First-principles data

rutile germanium(IV) oxide (space group No. 136), substitutional Ir impurity at the Ge site, charge +1, spin 1, about D2h symmetry, nucleus: O with 2 Ge at 1.91 Å and 1 Ir at 1.92 Å, 1.92 Å from the atom with the most spin, mean of 2 alike | HSE06 | N$_p$↑ − N$_p$↓ in the atom's PAW sphere: 0.090 electrons